An In atom (bonded to 5 O; 3.67 Å from the defect) at an O vacancy with one H 3.6 Å away (charge -1; as H on metal; the missing O was bonded to 1 In and 3 Zn; the metals nearest to the vacant site are In at 2.0 Å, Zn at 2.1 Å, In at 2.4 Å, In at 2.6 Å and Zn at 3.1 Å) in amorphous oxide of In and Zn in the atomic ratio 1:1 was studied in r2SCAN meta-GGA (remark: not checked against measurements; a learned potential made the glass; it may ionize in a larger cell; metals trap two of the electrons, and in HSE06 such forms are almost never as stable as charge +1; without the cell's charged background, about 0.2 eV higher per unit of positive charge; with the core hole its sign may differ), where its ΔE_B(In 1s, initial state) with respect to the pristine-film In average equals 0.24 eV and its In 1s binding energy shift in the initial-state approximation, relative to the same atom without the defect equals 0.09 eV. An In atom (bonded to 6 O; to 5 O without the defect; 3.68 Å from the defect) at interstitial H (charge -1; as H on metal; nearest metals In at 1.9 Å, In at 1.9 Å, In at 2.4 Å, In at 3.1 Å and In at 3.2 Å) in amorphous oxide of In and Ga in the atomic ratio 3:1 was studied in r2SCAN meta-GGA (remark: not checked against measurements; a learned potential made the glass; usually not the lowest form at this charge; without the cell's charged background, about 0.2 eV higher per unit of positive charge; with the core hole its sign may differ), where its ΔE_B(In 1s, initial state) with respect to the pristine-film In average equals -0.54 eV and its In 1s binding energy shift in the initial-state approximation, relative to the same atom without the defect equals -0.18 eV. An In atom (bonded to 5 O; to 6 O without the defect; 3.32 Å from the defect) at interstitial H (charge -1; as H on metal; nearest metals In at 1.7 Å, In at 2.7 Å, In at 2.9 Å, In at 3.3 Å and In at 3.4 Å) in amorphous oxide of In and Ga in the atomic ratio 2:1 was studied in r2SCAN meta-GGA (remark: not checked against measurements; a learned potential made the glass; usually not the lowest form at this charge; includes a lasting rearrangement of the glass; without the cell's charged background, about 0.2 eV higher per unit of positive charge; with the core hole its sign may differ), where its ΔE_B(In 1s, initial state) with respect to the pristine-film In average equals 0.04 eV and its In 1s binding energy shift in the initial-state approximation, relative to the same atom without the defect equals 0.39 eV. An In atom (neighbours O at 2.05, 2.17, 2.19, 2.27 and 2.29 Å; nearest metal Zn at 2.96 Å; 3.04 Å from the defect) at interstitial H (charge +1; as a hydroxyl; nearest metals Zn at 2.3 Å, Zn at 2.5 Å, In at 2.8 Å, In at 2.8 Å and In at 3.0 Å) in amorphous In-Zn oxide (In:Zn = 1:3) was studied in r2SCAN meta-GGA (remark: not checked against measurements; a learned potential made the glass; includes a lasting rearrangement of the glass; without the cell's charged background, about 0.2 eV higher per unit of positive charge; with the core hole its sign may differ), where its ΔE_B(In 1s, initial state) with respect to the pristine-film In average equals 0.40 eV and its In 1s binding energy shift in the initial-state approximation, relative to the same atom without the defect equals 0.41 eV. An In atom (bonded to 6 O; 2.50 Å from the defect) at interstitial H (charge -1; as a hydroxyl; nearest metals Ga at 2.4 Å, In at 2.5 Å, Ga at 2.7 Å, Zn at 2.7 Å and In at 2.7 Å) in amorphous In-Ga-Zn oxide (In:Ga:Zn = 2:1:1) was studied in r2SCAN meta-GGA (remark: not checked against measurements; a learned potential made the glass; metals trap two of the electrons, and in HSE06 such forms are almost never as stable as charge +1; includes a lasting rearrangement of the glass; without the cell's charged background, about 0.2 eV higher per unit of positive charge; with the core hole its sign may differ), where its ΔE_B(In 1s, initial state) with respect to the pristine-film In average equals -0.17 eV and its In 1s binding energy shift in the initial-state approximation, relative to the same atom without the defect equals 0.11 eV. An In atom (bonded to 6 O; 3.25 Å from the defect) at interstitial H (charge -1; as H on metal; nearest metals Zn at 1.7 Å, Zn at 1.7 Å, Zn at 2.5 Å, Zn at 2.7 Å and In at 3.0 Å) in amorphous In-Ga-Zn-O (In:Ga:Zn = 2:1:3) was studied in r2SCAN meta-GGA (remark: not checked against measurements; a learned potential made the glass; usually not the lowest form at this charge; includes a lasting rearrangement of the glass; without the cell's charged background, about 0.2 eV higher per unit of positive charge; with the core hole its sign may differ), where its ΔE_B(In 1s, initial state) with respect to the pristine-film In average equals -0.04 eV and its In 1s binding energy shift in the initial-state approximation, relative to the same atom without the defect equals 0.19 eV. Within r2SCAN meta-GGA, an In atom (bonded to 6 O; 3.71 Å from the defect) at interstitial H (charge -1; as H on metal; nearest metals Ga at 1.7 Å, In at 1.9 Å, Ga at 2.8 Å, Ga at 3.0 Å and Ga at 3.0 Å) in amorphous In-Ga-Zn-O (In:Ga:Zn = 2:3:1) (remark: not checked against measurements; a learned potential made the glass; usually not the lowest form at this charge; without the cell's charged background, about 0.2 eV higher per unit of positive charge; with the core hole its sign may differ) is found to have a ΔE_B(In 1s, initial state) with respect to the pristine-film In average of 0.42 eV and an In 1s binding energy shift in the initial-state approximation, relative to the same atom without the defect of -0.24 eV. Within r2SCAN meta-GGA, an In atom (bonded to 5 O; 3.96 Å from the defect) at an O vacancy (charge 0; the missing O was bonded to 1 In, 1 Ga and 2 Zn; nearest metals Ga at 1.4 Å, Zn at 1.6 Å, Zn at 1.7 Å, In at 2.7 Å and Zn at 3.3 Å) in amorphous In-Ga-Zn-O (In:Ga:Zn = 5:1:6) (remark: not checked against measurements; a learned potential made the glass; with the core hole its sign may differ) is found to have a ΔE_B(In 1s, initial state) with respect to the pristine-film In average of 0.14 eV and an In 1s binding energy shift in the initial-state approximation, relative to the same atom without the defect of -0.01 eV.